First-principles data

PBEsol run on orthorhombic AuAg2Bi2 (Cmce, no. 64), -2.4% biaxial strain in the (100) plane finished: cell volume per atom = 22 Å³ per atom
PBE run on monoclinic Y2AlN3 (C2/m, no. 12) finished: hole effective mass (harmonic mean over directions) = 0.343 m_e
LDA run on tetragonal GaAlP2 (P-4m2, no. 115) finished: K_0 = 91 GPa
PBEsol run on orthorhombic FeCoPd2 (Pmmm, no. 47) finished: ρ = 10.50 g cm⁻³, nearest-neighbor distance averaged over all atoms = 2.626 Å, lattice parameter along the a axis = 2.640 Å, lattice parameter b = 3.705 Å, unit-cell parameter c = 5.297 Å, mean bond length between the Pd site and its 12 nearest neighbours = 2.636 Å
MACE-MPA-0+D3(BJ) (machine-learned potential) run on beta-InSe (P63/mmc, no. 194), at 1.5 GPa finished: frequency of the lowest Γ-point optical mode (negative values denote imaginary frequencies) = 20.35 cm-1
optB88-vdW run on CuIn3 (Pm-3m) (remark: doubtful: it includes the strain energy of another functional's geometry) finished: E_form = 0.2 eV atom⁻¹
PBE run on monoclinic GeCTe4 (C2, no. 5) finished: cell volume per atom = 36 Å³ per atom
rev-vdW-DF2 run on rhombohedral Zr2Si3C4Ge (R3m, no. 160) finished: E_form = -0.1 eV atom⁻¹
GFN1-xTB (tight binding) run on rhombohedral GaAl4P5 (R3m, no. 160) (remark: without LO-TO splitting) finished: maximum zone-center phonon frequency (no LO-TO splitting) = 414 cm-1
PBE+D2 run on bcc Sn (Im-3m, no. 229) finished: electronic density of states near the Fermi level (within about 0.2 eV) = 0.599 states/eV per atom, Fermi velocity averaged over the Fermi surface = 14.32 10⁵ m/s, energy relative to the β-Sn phase = -0.420 meV/atom
PBE run on monoclinic GeSi2O6 (C2, no. 5), +2% uniaxial strain along [001], other dimensions held finished: elastic strain energy = 1.571 meV/atom, applied uniaxial stress (σ > 0 for tension) = 1.833 GPa
HSE06@PBE run on Y3NbO7 (Cmmm) finished: theoretical E_g (direct) = 4.779 eV
rev-vdW-DF2 run on KSn2NF2 (P-6m2), at 2 GPa finished: theoretical E_g (direct) = 0.648 eV
r2SCAN run on tetragonal HgBa2Ca2Zn3O8 (P4/mmm, no. 123), +1.6% uniaxial strain along [100], other dimensions held finished: electronic density of states near the Fermi level (within about 0.4 eV) = 0.113 states/eV per atom
SevenNet-0 (machine-learned potential) run on trigonal BaSr2Ti3O9 (P-3m1, no. 164), -0.5% biaxial strain in the (0001) plane finished: cell volume per atom = 12 Å³ per atom
SevenNet-0+D3(BJ) (machine-learned potential) run on monoclinic Ru2SnSeS2 (Pc, no. 7) finished: K_0 = 108 GPa
GLLB-SC run on YSnSbS4, 2D slab, on the lattice of ScSnSbS4 finished: hole effective mass (harmonic mean over directions) = 0.413 m_e
PBE run on orthorhombic W2MoVS8 (Pmm2, no. 25) finished: electronic density of states near the Fermi level (within about 0.4 eV) = 0.234 states/eV per atom
GFN1-xTB (tight binding) run on 2H-SiC (P63mc), -1.5% uniaxial strain along [11-20] finished: average electron effective mass = 0.55 m_e; vs lab value: unstrained SiC (phase not stated): electron mass = 0.6 m_e (mean value)
optB86b-vdW run on orthorhombic HfTa3C4 (Pmmm, no. 47) (remark: doubtful: the k-mesh, or the interpolation on it, may be too coarse) finished: DOS at E_F = 0.344 states/eV per atom
HSE06@PBE run on MgCdZn4O6 (Cm), -2.4% uniaxial strain along [010] finished: theoretical band gap = 2.3 eV
PBEsol run on trigonal CaMg2Bi2 (P-3m1, no. 164), +0.5% biaxial strain in the (0001) plane finished: ε_⊥ (normal to the (0001) plane) = -0.341 %
PBEsol run on monoclinic Mg3Zn2Cd3Se8 (Pm, no. 6) (remark: doubtful: it includes the strain energy of another functional's geometry) finished: E_form = -0.8 eV atom⁻¹
r2SCAN run on hexagonal CO2 (P6222, no. 180) finished: theoretical band gap = 7.1 eV